Computed values

clean TiN(100) vs. a-SiO$_{2}$ with 4.1 OH/nm², initial uptake of WCl5 after the inhibitor butanethiol (100 Pa; a full layer wherever it stays), 10 Pa precursor partial pressure
functional: transition-state theory on optB88-vdW//r2SCAN+rVV10 (no better than guessing on published processes)
remark: r2SCAN+rVV10 missed its lab check on sticking probabilities; first steps on ideal surfaces, not a film's selectivity; one patch of a glass that a learned potential made; the limits are for a further step that takes 1 s or no time; the slab has a lower form; this approach missed its lab check on selectivity; uptake on TiN(100) is rough
lower limit of log10 of the uptake rate on TiN(100) over that on SiO$_{2}$ at 250 °C: -28.8
lower limit of log10 of the uptake rate on TiN(100) over that on SiO$_{2}$ at 400 °C: -26.0
lower limit of log10 of the uptake rate on TiN(100) over that on SiO$_{2}$ at 550 °C: -24.0
upper limit of lg(R_TiN(100)/R_SiO$_{2}$) at T = 250 °C: -25.4
upper limit of lg(R_TiN(100)/R_SiO$_{2}$) at T = 400 °C: -20.3
upper limit of lg(R_TiN(100)/R_SiO$_{2}$) at T = 550 °C: -16.9

a-InGaZnO (In:Ga:Zn = 2:1:2), Zn atom (bonded to 4 O; 3.54 Å from the defect) at an O vacancy holding one H (charge +1; as H on metal; the missing O was bonded to 1 In, 1 Ga and 2 Zn; nearest metals Zn at 2.0 Å, Zn at 2.0 Å, Ga at 2.2 Å, In at 2.9 Å and Zn at 3.1 Å)
functional: LAK on r2SCAN geometries
remark: such values missed their lab check; a learned potential made the glass; includes a lasting rearrangement of the glass
zinc-67 quadrupolar coupling C_Q: -29.8 MHz

gas-phase ion-pair formation e⁻ + EtCOOH → C2H5⁺ + HOCO⁻ + e⁻, parent molecule: propionic acid
functional: B2GP-PLYP-D3(BJ)//ωB97X-D3(BJ)
remark: not checked against measurements
thermochemical onset at 0 K: 10.61 eV

GaN in P6$_{3}$mc, F interstitial at the c-screw threading dislocation, b = [0001], line direction [0001], lowest-energy core found, one defect every 10.4 Å along the line
functional: DFT-r2SCAN
remark: this method missed its lab check in Si; the core shifts or is rebuilt, so it depends on the defects' spacing
binding energy to the dislocation (positive = attractive) for a mid-gap Fermi level, charge state +1 at the core and -1 in the bulk: 2.72 eV
defect–dislocation interaction energy at defect charge q = +1, with attraction counted as positive: 4.86 eV
defect–dislocation interaction energy at defect charge q = 0, with attraction counted as positive: 3.27 eV
defect–dislocation interaction energy at defect charge q = -1, with attraction counted as positive: 1.77 eV

gaseous SnCl2(NMe2)⁺, singlet, cation of: dichloro(dimethylamido)tin
functional: ωB97X-D3(BJ)
zero point energy (ZPE): 2.328 eV

chlorine substituting for oxygen in amorphous indium gallium zinc oxide (In:Ga:Zn = 2:2:1), charge -1, as a chloride ion, with two electrons trapped near it, with Cl bonded to Ga at 2.51 Å, In at 2.51 Å, In at 2.88 Å
functional: DFT-r2SCAN
remark: a learned potential made the glass; in a larger cell the conduction band may take its electrons
maximum harmonic wavenumber ν̃_max of the defect atoms, host held fixed: 262 1/cm
Bader partial charge on that chlorine: -0.68 e

Br(ads) as an atomic adsorbate on Si-terminated NbSi$_{2}$(10$\bar{1}$2)
functional: RPBE//rev-vdW-DF2
remark: the same calculation in rev-vdW-DF2 missed its lab check
E$_{ads}$ (negative if bound): -2.73 eV
formation energy with HBr(g) and H$_{2}$(g) as reference states: -1.14 eV

N on O's site in amorphous InGaZnO4 (cooled at 3 K/ps), at an O site originally bonded to Ga at 1.85 Å, Zn at 1.97 Å, Zn at 2.14 Å, In at 2.21 Å, Fermi level at the conduction band minimum, against ½N2 and ½O2
functional: DFT-HSE06
remark: a learned potential made the glass; not checked against measurements, and a related check on crystals missed; a single hole may be bound too weakly; one site in one model
defect formation energy E^f[X^q] for q = 0: 4.69 eV

gas-phase reaction Sc(OMe)3 → ScH(OMe)2 + HCHO
functional: r2SCAN-D4//PBE0-D3(BJ)
remark: not checked against measurements; the saddle lies below the separated products
ΔH‡ (298 K), one step: 188.0 kJ mol⁻¹

amorphous SiO$_{2}$ with 4.1 OH groups/nm², C atom (in a molecule with no bond to the surface; bonded to 2 H and 2 C; C-C 1.52 Å) of intact adsorbed butanal, at a coverage of 0.69/nm²
functional: r2SCAN+rVV10
remark: one small patch, and a learned potential made the glass; the surface is metastable, as it has a lower form; at best metastable, as a reacted form is lower
C-H bond distance: 1.09 angstrom
vertical position with respect to the top non-H surface atom prior to adsorption: -0.5 angstrom

amorphous In-Ga-Zn oxide (In:Ga:Zn = 3:1:2), In atom (with a share of the trapped electrons; neighbours O at 2.16, 2.17 and 2.18 Å; nearest metal Zn at 3.11 Å; 2.23 Å from the defect) at an O vacancy holding one H (charge -1; as H on metal; the missing O was bonded to 2 In and 1 Ga; nearest metals Ga at 1.8 Å, In at 2.2 Å, In at 2.4 Å, Ga at 3.4 Å and Zn at 3.5 Å)
functional: LAK on r2SCAN geometries
remark: such values missed their lab check, which had only other elements; a learned potential made the glass; it may ionize in a larger cell; metals trap two of the electrons, and in HSE06 such forms are almost never as stable as charge +1
indium-115 quadrupolar coupling C_Q: -221 MHz
quadrupolar asymmetry parameter η$_{Q}$: 0.44

amorphous InZnO_x (In/Zn = 5/1), In atom (neighbours O at 2.06, 2.10, 2.12, 2.27 and 2.42 Å; nearest metal In at 3.24 Å; 2.0 Å from the defect) at an O vacancy (charge +1; the missing O was bonded to 3 In; nearest metals In at 1.9 Å, In at 2.0 Å, In at 2.1 Å, In at 3.5 Å and In at 3.8 Å)
functional: LAK on r2SCAN geometries
remark: a learned potential made the glass; it may ionize in a larger cell; this form is never the stable one in HSE06
local s spin magnetization inside the PAW sphere: 0.033 electrons
n$_{p}$↑ − n$_{p}$↓ within the atomic PAW sphere: 0.025 electrons
d spin density integrated over the atom's PAW sphere: 0.008 electrons

monoclinic HfO$_{2}$, $\mathrm{Te_{O}}$ center, global-minimum configuration found for each charge state
functional: DFT-HSE06
remark: not checked against measurements
(+2/0) defect level above the top of the valence band: 2.90 eV
pressure derivative of the (+2/0) level position above the valence-band maximum: -5 meV/GPa
pressure coefficient of the (+2/0) transition level relative to the conduction band, as depth below the CBM: 5 meV/GPa

one W ad-atom on W(110) covered by 1.0 ML of pseudomorphic Pd
functional: transition-state theory on PBEsol with r2SCAN+rVV10's prefactor
remark: not checked against measurements; the added element's arrangement is assumed
hopping rate per path in the easiest direction at 25 °C: 0.00015 s⁻¹
hopping rate per path in the easiest direction at 100 °C: 0.31 s⁻¹
hopping rate per path in the easiest direction at 250 °C: 2000 s⁻¹
hopping rate per path in the easiest direction at 400 °C: 250000 s⁻¹

(2×2) phase of fcc-site O on Ir(111) at 1/4 ML coverage, C atom (in C2H3O; bonded to O and C, and to O of the surface) of reacted acetic acid (split into C2H3O (on Ir and O) and OH (on Ir)), at a coverage of 0.98/nm²
functional: r2SCAN on r2SCAN+rVV10 geometries
remark: other products may be lower
initial-state Bader charge of C (no core hole): 1.60 e
net Bader charge of the core-ionized carbon atom, core-hole charge included: 0.41 e
Bader electrons gained by the adsorbate upon core-hole creation (overestimates the charge transfer): 1.31

antipolar orthorhombic (Pbca) ZrO2 with Nb on 12.5% of the cation sites and compensating vacancies on 3.12% of the cation sites, stress-free, one quasi-random Zr27Nb4O64 cell
functional: r2SCAN+rVV10
remark: not checked against measurements
min(a$_{pc}$, b$_{pc}$, c$_{pc}$): 5.002 angstrom
intermediate pseudocubic lattice constant: 5.072 angstrom
longest pseudocubic lattice constant: 5.240 angstrom